Computed values

optB86b-vdW on r2SCAN geometries predicts that Ru impurity in vanadium(III) nitride (VN) [P6̄m2] (rich limits from the elemental reference phases or the onset of spontaneous vacancy formation, neglecting secondary compound phases) (remark: the same calculation in r2SCAN missed its lab check; this route is in doubt) has an activation energy for N-vacancy-mediated diffusion at equilibrium under V-rich conditions, referenced to the most stable site of 6.75 eV and an activation energy for N-vacancy-mediated diffusion at equilibrium under N-rich conditions, referenced to the most stable site of 14.95 eV.
r²SCAN gives Mn impurity in zirconium(III) nitride (ZrN) [Fm3̄m] (rich limits from the elemental reference phases or the onset of spontaneous vacancy formation, neglecting secondary compound phases) (remark: this method missed its lab check) an equilibrium activation energy for diffusion by the N vacancy mechanism, relative to its most stable site (Zr-rich limit) of 4.49 eV and an activation energy for N-vacancy-mediated diffusion at equilibrium under N-rich conditions, referenced to the most stable site of 11.14 eV.
PBEsol on r2SCAN geometries predicts that Pt impurity in titanium(III) nitride (TiN) [Fm3̄m] (rich limits from the elemental reference phases or the onset of spontaneous vacancy formation, neglecting secondary compound phases) (remark: the same calculation in r2SCAN missed its lab check) has an equilibrium activation energy for diffusion by the N vacancy mechanism, relative to its most stable site (Ti-rich limit) of 3.41 eV and an activation energy for N-vacancy-mediated diffusion at equilibrium under N-rich conditions, referenced to the most stable site of 8.84 eV.
r²SCAN gives Al impurity in tantalum(III) nitride (TaN) [P6̄m2] (rich limits from the elemental reference phases or the onset of spontaneous vacancy formation, neglecting secondary compound phases) (remark: this method missed its lab check; may not be converged with the cell's size; this route is in doubt) an equilibrium activation energy for diffusion by the N vacancy mechanism, relative to its most stable site (Ta-rich limit) of 10.40 eV and an activation energy for N-vacancy-mediated diffusion at equilibrium under N-rich conditions, referenced to the most stable site of 18.36 eV.